Simulation summary

At the ωB97M-V//ωB97X-D3(BJ) level, gaseous SO(OH)2 (name: sulfurous acid) shows a change in cation energy upon geometry optimization from the neutral structure of -0.74 eV.

At the ωB97M-V//ωB97X-D3(BJ) level, gaseous BrCl (name: bromine monochloride) shows a change in cation energy upon geometry optimization from the neutral structure of -0.10 eV and an anion relaxation energy (E_relaxed − E_neutral geometry) of -1.47 eV.

At the ωB97M-V//ωB97X-D3(BJ) level, gaseous CClBrI (name: bromochloroiodomethyl radical) shows a change in cation energy upon geometry optimization from the neutral structure of -0.28 eV and an anion relaxation energy (E_relaxed − E_neutral geometry) of -1.11 eV.

At the ωB97M-V//ωB97X-D3(BJ) level, gaseous InCl2(NC4H8) (name: dichloro(pyrrolidino)indium) (remark: the ion is at best metastable) shows a change in cation energy upon geometry optimization from the neutral structure of -0.72 eV.

According to ωB97M-V//ωB97X-D3(BJ), gaseous SFCl (name: chlorofluorosulfur) has a change in cation energy upon geometry optimization from the neutral structure of -0.21 eV.

At the ωB97M-V//ωB97X-D3(BJ) level, gaseous CHClBrI (name: bromochloroiodomethane) shows a ΔE for cation relaxation from the neutral equilibrium structure to a rearranged structure of -0.28 eV and an energy change on geometry relaxation after vertical electron attachment to the neutral (anion breaks into loosely associated fragments) of -1.21 eV.

According to ωB97M-V//ωB97X-D3(BJ), gaseous Zr(SiH3)Cl3 (name: trichloro(silyl)zirconium) has a change in cation energy upon geometry optimization from the neutral structure of -0.70 eV and an anion relaxation energy (E_relaxed − E_neutral geometry) of -0.44 eV.

According to ωB97M-V//ωB97X-D3(BJ), gaseous CoF(NH2) (name: amidofluorocobalt) (remark: a ground state's spin is unsure) has a change in cation energy upon geometry optimization from the neutral structure of -0.14 eV.